First-principles data

Formula	System	Method	Remark	Forward barrier [eV]	Reverse barrier [eV]	Reaction energy (final less initial state) [eV]
carbon dangling bond back-bonded to three silicon atoms near the interface of SiO2 on the polar basal faces of 4H-SiC (model #3)	0.7 Å into the 4H-SiC from interface 2, the C face, (000-1), of 4H-SiC against SiO2, total charge 0, reaction: C-H → bare C + H in a nearby bond	HISS	one path at one site in one model; the bonds that change differ from those named; the same calculation in HSE06 missed its lab check	3.99	0.45	3.54
V_O near the SiO2/Si(001) interface	0.1 Å into the Si from interface 1, total charge 0, reaction: Si-Si + HF → Si-F + H-Si	r2SCAN meta-GGA	one path at one site in one model; not checked against measurements	1.42	1.99	-0.57